First-principles data

According to r2SCAN meta-GGA, an In atom (neighbours O at 2.09, 2.16, 2.21, 2.24 and 2.25 Å; H at 1.97 Å; nearest metal In at 3.19 Å; 1.97 Å from the defect) at an O vacancy holding one H (charge 0; as H on metal; the missing O was bonded to 2 In and 1 Ga; nearest metals In at 2.0 Å, Zn at 2.2 Å, Zn at 2.6 Å, Zn at 2.7 Å and Ga at 2.9 Å) in amorphous InGaZnO4 (cooled at 270 K/ps) (remark: a learned potential made the glass; it may ionize in a larger cell) has an integrated s spin density within the atom's PAW sphere of 0.001 electrons, an α minus β p-electron population in the atom's PAW sphere of 0.003 electrons and a d-orbital spin population in the atom's PAW sphere of 0.002 electrons.